Simulation summary

orthorhombic Na2SO4 (sodium sulfate) (space group Pnma)
functional: DFT-r2SCAN
E_form: -1.96 eV atom⁻¹
experimental value: Na2SO4 (Fddd): formation enthalpy -1384.5 kJ/mol (298 K)

orthorhombic Co4GaTl3Y4 (space group Pmm2)
functional: a learned potential, on a structure that the potential relaxed and DFT didn't
MLIP-relaxed volume (no DFT relaxation): 20.13 Å³/atom
formation energy from a machine-learning potential on its own relaxed structure without DFT relaxation: -0.371 eV atom⁻¹
ML-potential decomposition energy (negative if stable, structure relaxed by the potential and not by DFT): 36 meV per atom

tetragonal NbO6SrV (space group P4/mmm)
functional: DFT-r2SCAN
net magnetic moment μ: 0.00 μB per atom

rhombohedral Mg3O6W (space group R-3), no spin
functional: DFT-r2SCAN
K_0: 149 GPa